{"compound": "Mg₂Hg₄Se₅S", "space_group": "P1", "method": "PBEsol", "VRH shear modulus G [GPa]": 14.20, "modulus of elasticity (Hill average) [GPa]": 38.98, "highest Gamma-point phonon wavenumber of the calculated cell [cm-1]": 315.2, "energy relative to the composition-weighted average of MgHg₂S₃ and MgHg₂Se₃ in their Cm forms [meV per atom]": 3.822, "Hill-averaged Poisson ratio": 0.372, "longitudinal wave velocity of the polycrystalline aggregate [km/s]": 3.283}
{"compound": "Zn₃PbSe₄", "space_group": "Pm3̄m", "method": "r2SCAN", "electronic density of states near the Fermi level (within about 0.4 eV) [states/eV per atom]": 0.157}